According to PBE+D3(BJ), a nanosheet of hexagonal BiTeCl in #186 (1 monolayer) (remark: doubtful) has a valence band maximum below the vacuum level of 5.82 eV.
According to PBEsol, the (100) surface of Al3PAs2 in I-4m2 (5.9 Å film) has a valence band maximum below the vacuum level of 5.43 eV.
According to PBEsol, the (0 1 0) surface of orthorhombic InAl$_2$As$_2$Sb in #44 (8.5 Å slab) has a valence band maximum below the vacuum level of 4.72 eV.
At the PBE+D4 level, a nanosheet of AlBP$_2$ shows a valence band maximum below the vacuum level of 5.43 eV.
At the PBEsol level, the (1 1 0) surface of chalcopyrite AgAlS$_2$ (6.0 Å slab) shows a valence band maximum below the vacuum level of 6.11 eV.
According to HSE06@PBE, the (1 1 0) surface of tetragonal ordered Rb$_{0.5}$K$_{0.5}$Cl in #123 (16.4 Å slab) has a valence band maximum below the vacuum level of 7.09 eV.
According to HSE06, a sheet of CoNiBr4 in C2/m (2 layers) has a valence band maximum below the vacuum level of 7.24 eV.
According to PBEsol, the (1 0 0) surface of orthorhombic ordered Ge$_{0.25}$Si$_{0.75}$ in #42 (H-passivated thin film, t = 9.7 Å) has a valence band maximum below the vacuum level of 4.61 eV.
At the PBEsol level, the (1 1 0) surface of cubic AlN in #216 (7.7 Å slab) shows a valence band maximum below the vacuum level of 5.54 eV. In experiments on AlN (P63mc), the ionisation energy is 9.5 eV (air-exposed epitaxial film, unchanged after sputter and anneal, synchrotron ARUPS).
At the PBEsol level, the (1 1 0) surface of griceite (LiF) (15.6 Å slab) shows a valence band maximum below the vacuum level of 7.19 eV. In the lab, LiF (Fm-3m) shows an ionisation energy of 12 eV (approximate value, top of F 2p valence band).
At the HSE06@PBE level, the (0 1 0) surface of orthorhombic Ga$_2$AlPAs$_2$ in #44 (6.0 Å slab) shows a valence band maximum below the vacuum level of 5.59 eV.
At the HSE06@PBE level, the (1 0 0) surface of rutile HfO$_2$ (7.2 Å slab) shows a valence band maximum below the vacuum level of 8.77 eV.
According to PBEsol, the (11$\bar{2}$0) surface of rhombohedral GaBNSb in #160 (3.5 Å slab) has a valence band maximum below the vacuum level of 4.91 eV.
At the BLYP level, a sheet of WMoTe4 in Cm (2 layers) (remark: doubtful) shows a valence band maximum below the vacuum level of 4.44 eV.
At the r2SCAN level, a sheet of PbZnO2 in P4mm (3 layers) (remark: doubtful) shows a valence band maximum below the vacuum level of 4.26 eV.
At the PBEsol level, the (110) surface of galena (PbS) in Fm-3m (16.7 Å film) shows a valence band maximum below the vacuum level of 4.55 eV. In the lab, PbS (Fm-3m) shows an ionisation energy of 5 eV (photoemission threshold).
At the PBE+D3(BJ) level, the (11$\bar{2}$0) surface of trigonal AgInSe$_2$ in #156 (8.6 Å slab) shows a valence band maximum below the vacuum level of 5.49 eV.
At the HSE06@PBE level, the (1 1 0) surface of zincblende Si$_{0.5}$Sn$_{0.5}$ (H-passivated thin film, t = 8.6 Å) shows a valence band maximum below the vacuum level of 4.91 eV.
According to r2SCAN, the (11$\bar{2}$0) surface of hexagonal BaAgBi in #194 (4.9 Å slab) has a valence band maximum below the vacuum level of 3.74 eV.
At the RPBE level, the (100) surface of CSi2 in Imm2 (6.4 Å film) shows a valence band maximum below the vacuum level of 5.01 eV.
At the LAK level, the (1 0 0) surface of tetragonal LaSbOSe$_2$ in #129 (8.1 Å slab) shows a valence band maximum below the vacuum level of 5.22 eV.
At the PBE level, the (001) surface of rock-salt PbSe in Fm-3m (15.5 Å film) shows a valence band maximum below the vacuum level of 4.54 eV.
At the r2SCAN level, the (10$\bar{1}$1) surface of ilmenite-type NaNbO$_3$ in #148 (4.5 Å slab) shows a valence band maximum below the vacuum level of 6.81 eV.
According to LDA, a nanosheet of monoclinic Bi$_3$SbTe$_6$ in #8 (1 monolayer) has a valence band maximum below the vacuum level of 5.25 eV.